First-principles data

Calculations on Zr2BN (R-3m) with r2SCAN yield a density of 6.46 g/cm³, an energy above competing phases of 126 meV/atom, a cohesive energy of 6.88 eV/atom and a states at Fermi level of 0.18 per eV per atom.

Calculations on ScInTe3 (Cmc21) with HSE06 yield a calculated band gap of 1.06 eV.

Calculations on Rb2Ga4O7 (P-31m) with r2SCAN yield a volume of 12.3 Å³ per atom.

Calculations on Rb8Na16NbSb7Se32 (I-42m) with HSEsol yield a formation energy of -0.91 eV per atom.

Calculations on Tl2Mn3F8 (C2/m) with r²SCAN+U+rVV10 yield a density of 5.37 g/cm³ and an energy above competing phases of 77 meV/atom.

Calculations on ErFe5Al7 (0 0 1) (Imm2) with r2SCAN yield a surface energy of 1.78 J/m².

Calculations on Ni2PtSi4 (R-3m) with r2SCAN yield a shear modulus of 74 GPa and a Young's modulus of 195 GPa.

With r2SCAN, we obtain for Pd5AlP (P4/mmm) a density of 9.55 g/cm³, an energy above competing phases of -31 meV/atom, a cohesive energy of 4.60 eV/atom and a states at Fermi level of 0.13 per eV per atom.

Calculations on Se replacing Hf (SeHf) in monoclinic HfO2 with the study of a defect in HSE06 (with r²SCAN's lattice and size correction) yield a defect's donor level by HSE06, below the conduction-band bottom of 4.78 eV, a defect's acceptor level by HSE06, above the valence-band top of 3.78 eV and a defect's deepest level by HSE06, from the nearer band edge of 1.93 eV.

With r2SCAN, we obtain for Ti2Co3Sn (11-20) (P-3m1) a work function of 4.40 eV.

In the lab, HfNiSn (F-43m) shows a thermal conductivity of 6.7 W/(m K) (half-Heusler, 298 K). With r2SCAN, we obtain for half-Heusler HfNiSn (temperature: 300) a lattice thermal conductivity in its best direction at 300 K by the Boltzmann equation in r2SCAN of 19.05 W/(m K), a mean lattice thermal conductivity with one isotope of each element at 300 K by the Boltzmann equation in r2SCAN of 19.96 W/(m K), a share of the heat-carrying phonons' scattering that is by four-phonon collisions at 300 K by the Boltzmann equation in r2SCAN of 3.5 %, a free path beyond which half of the heat is carried at 300 K by the Boltzmann equation in r2SCAN of 75.4 nm, a lattice thermal conductivity along a at 300 K by the Boltzmann equation in r2SCAN of 19.05 W/(m K) and a lattice thermal conductivity along b at 300 K by the Boltzmann equation in r2SCAN of 19.05 W/(m K).

With r²SCAN+rVV10, we obtain for Sc2V2C3 (0 0 1) (C2/m) a surface energy of 2.29 J/m².